First-principles data

PBEsol predicts that rhombohedral AgSnSe2 [R-3m, no. 166] has a density of states within about 0.4 eV of the Fermi energy of 0.281 states/eV per atom.
revPBE gives the (100) facet of orthorhombic ZnAuGe2 [Pmn21, no. 31] (4.0 Å thick film) an electron work function of 4.1 eV.
rev-vdW-DF2 gives a neutral vacancy on the bromine sublattice in matlockite-type BiOBr (24-atom supercell) (remark: doubtful: the moment doesn't fit the electron count, so bands are partly filled on this k-mesh) a net magnetic moment of the simulation cell (spin only) of 0.629 μB and a largest atomic spin magnetic moment of 0.044 μB.
PBEsol predicts that a (10-10)-oriented slab of PtSn (thickness ≈ 7 Å, Pb substituted for the outermost Sn) has an electron work function of 4.0 eV.
HSE03 predicts that rhombohedral SnBiSbTe4 [R3m, no. 160] has a calculated bandgap energy of 0.4 eV.
r²SCAN predicts that a neutral vacancy on the copper sublattice in L12 AuCu3 [Pm-3m, no. 221] (32-atom supercell) has a density of states within about 0.4 eV of the Fermi energy of 0.274 states/eV per atom.
HSE06@PBE predicts that nitrogen on the oxygen site (site 1 of 2) in tetragonal Rb3TaO8 [I-42m, no. 121] (substitution level 1/16) (remark: doubtful) has a calculated largest energy gap near the Fermi level of 3.224 eV.
PBE predicts that a neutral vacancy on the gallium sublattice (site 3 of 3) in tetragonal Y2CoGa8 [P4/mmm, no. 123] (33-atom supercell) has an average nearest-neighbor outward relaxation at the defect site of -0.032 Å and a largest host-atom relaxation distance of 0.076 Å.
r²SCAN predicts that carbon on the nitrogen site (site 2 of 3) in hexagonal Ta4NbN5 [P-6m2, no. 187] (20% C-doped) has a unit-cell edge length a of 2.960 Å, a lattice constant c of 14.39 Å, an avg. dopant–NN distance (6 neighbors) of 2.222 Å and a change in average atomic volume of 1.174 %.
PBEsol gives CoAgAl2 [P4/mmm] an atomic volume of 14 Å^3/atom.
PBEsol predicts that HfZr3Ge2Si6 [C2] has an enthalpy of formation of -0.6 eV per atom.
When bulk CuAlTe2 (chalcopyrite, I-42d) is measured, the band gap is 2.06 eV (300 K). HSE06 predicts that the (110) facet of chalcopyrite CuAlTe2 (8.5 Å thick film) has a calculated smallest direct gap of 2.000 eV.
LDA gives orthorhombic CoWMo2Si8 [Immm, no. 71] (remark: doubtful: it includes the strain energy of another functional's geometry) an enthalpy of formation of -0.4 eV per atom.
HSE06 gives Ti substituting for Y in LaYO3 [P3m1] (under -1.2% of biaxial strain in the (0001) plane, 16.7% Ti) a calculated largest energy gap near the Fermi level of 3.239 eV, a calculated E_gap (HOMO-LUMO) of 1.753 eV, a net magnetic moment of the simulation cell (spin only) of 1 μB and a largest atomic spin magnetic moment of 0.437 μB.
PBE gives monoclinic IrPtGeSi [Pm, no. 6] (ε_biaxial = -1.5%, strain plane (001) in the ordered-cell basis) a unit-cell edge length a of 5.458 Å, a lattice parameter b of 3.585 Å and a lattice constant c of 6.307 Å.
PBEsol gives a neutral palladium-on-germanium antisite in cubic Ti4PdPt3Ge4 [P-43m, no. 215] (supercell size: 24 atoms, reference: pure elements) a formation enthalpy of 2.6 eV.
PBE predicts that orthorhombic FeCoB2 [Pmn21, no. 31] has a net magnetic moment μ of 0.3 μB per atom.
PBEsol predicts that the (010) facet of monoclinic Ge2STe [Cm, no. 8] (8.0 Å thick film) has a calculated smallest direct gap of 0.809 eV.
Experiment gives undoped LiNbO3 (R3c) a band gap of 4.0 eV (approximate). HSE06@PBE gives nitrogen on the oxygen site in ferroelectric LiNbO3 [R3c, no. 161] (substitution level 1/24) a calculated largest energy gap near the Fermi level of 1.999 eV, a calculated E_gap (HOMO-LUMO) of 1.982 eV, a net magnetic moment of the simulation cell (spin only) of 1 μB and a largest atomic spin magnetic moment of 0.271 μB.
PBEsol predicts that oxygen on the nitrogen site (site 4 of 4) in trigonal In3GaN4 [P3m1, no. 156] (substitution level 1/16) has a unit-cell edge length a of 3.453 Å, a lattice constant c of 11.29 Å, an avg. dopant–NN distance (4 neighbors) of 2.199 Å and a change in average atomic volume of 0.581 %.
r²SCAN gives the (010) facet of monoclinic SrSnS2 [P21/c, no. 14] (5.8 Å thick film) a VBM depth below vacuum of 4.0 eV.
PBE predicts that a neutral vacancy on the carbon sublattice (4-fold site) in rhombohedral Ga4C [R-3m, no. 166] (Ga-rich environment, 30 atoms per supercell) has a formation enthalpy of 1.9 eV.
SCAN gives the (100) facet of tetragonal Al5P4As [I-4, no. 82] (17.4 Å thick film) (remark: doubtful: it includes the strain energy of another functional's geometry) a γ_surf of 1.7 J m-2.
PBEsol gives the (010) facet of orthorhombic Pb5S4Se [Immm, no. 71] (11.9 Å thick film) an average nearest-neighbour interatomic distance of 2.760 Å, a film thickness measured between the outermost atomic centers of 9.312 Å and a smallest interatomic separation of 2.727 Å.
r²SCAN+D3(BJ) gives a 2D slab of monoclinic WMoS2Se2 [Cm, no. 8] (1 ML) (remark: doubtful) an electron affinity χ of 3.7 eV.
PBEsol predicts that hafnium on the tantalum site in cubic TaNbCo4 [F-43m, no. 216] (substitution level 1/4) has a density of states within about 0.4 eV of the Fermi energy of 1.432 states/eV per atom and a largest atomic spin magnetic moment of 0.286 μB.
SCAN gives S substituting for N (4-fold site) in CdSiN2 [R3m] (1 in 14) a calculated E_gap (HOMO-LUMO) of 0.000 eV.
PBE predicts that the (11-20) facet of rhombohedral Pb5S2Se2Te [R-3m, no. 166] (8.6 Å thick film) has a VBM depth below vacuum of 4.7 eV.
PBE predicts that the (110) surface of Si2N2O [Cmc21] (14.2 Å film) has a VBM depth below vacuum of 6.7 eV.
PBEsol predicts that orthorhombic WMo4C5 [Amm2, no. 38] has a density of states within about 0.2 eV of the Fermi energy of 0.204 states/eV per atom.
PBE gives the (110) facet of cubic AgPb [Pm-3m, no. 221] (7.8 Å thick film) a γ_surf of 0.4 J m-2.
SCAN predicts that rhombohedral TiZr3S8 [R-3m, no. 166] (remark: doubtful: it includes the strain energy of another functional's geometry) has an enthalpy of formation of -1.7 eV per atom.